Calculated properties

crystal; symmetry; system; method; remark; result
Ta6PtAl; P-4m2; -; vdW-DF-C09; -; density of states within about 0.4 eV of the Fermi level 0.877 states/eV per atom
Fe5B2Si; I4/mcm; -2.4% biaxial strain in the (001) plane, other dimensions held; LDA; -; "density of states within about 0.4 eV of the Fermi level 0.933 states/eV per atom; spin polarisation near the Fermi level -38.55 %; largest spin moment on one atom 1.727 μB"
VW4Si10; I4/mmm; at 2 GPa; LDA; -; density of states within about 0.4 eV of the Fermi level 0.213 states/eV per atom
Fe2W Laves phase; -; -; PBEsol; doubtful; "density of states within about 0.4 eV of the Fermi level 1.127 states/eV per atom; spin polarisation near the Fermi level 8.20 %; largest spin moment on one atom 1.169 μB"
AsAlB2N4; P3m1; -; LDA; -; density of states within about 0.4 eV of the Fermi level 0.247 states/eV per atom
Li2CoMn3O8; R-3m, rhombohedral; -; PBE; doubtful; "density of states within about 0.4 eV of the Fermi level 0.265 states/eV per atom; spin polarisation near the Fermi level -94.64 %"
Ru2PtAg; P3m1, trigonal; pressurized to 4 GPa; LDA (VWN); -; density of states within about 0.4 eV of the Fermi level 0.690 states/eV per atom
EuBi3; P4/mmm, tetragonal; (001) biaxial strain, ε = -0.75%; PBEsol; -; "density of states within about 0.4 eV of the Fermi level 1.131 states/eV per atom; largest spin moment on one atom 6.795 μB"
AlB2As3; P-6m2; at 0.5 GPa; PBE+D3(BJ); -; density of states within about 0.4 eV of the Fermi level 0.261 states/eV per atom
Pt8GeSi3; Imm2; at 4 GPa; r²SCAN; -; density of states within about 0.4 eV of the Fermi level 0.310 states/eV per atom
Hf2RuSiO8; P-4m2, tetragonal; pressurized to 1.5 GPa; PBE; -; density of states within about 0.4 eV of the Fermi level 0.107 states/eV per atom
VNbO4; P21; spins ferromagnetic; r²SCAN; -; "density of states within about 0.4 eV of the Fermi level 0.212 states/eV per atom; spin polarisation near the Fermi level 88.59 %; largest spin moment on one atom 1.777 μB"